Calculations on rhombohedral Ba<sub>3</sub>O<sub>12</sub>PbSn<sub>4</sub> in R3m, No. 160 with r²SCAN yield a calculated density of 7.62 g cm⁻³, an energy relative to competing phases of 22 meV/atom and an E<sub>coh</sub> of 5.04 eV atom⁻¹.